Formula	Symmetry	Functional	Calculated Eg (direct) [eV]
RhAuF5	#15	HSE06 hybrid DFT	2.15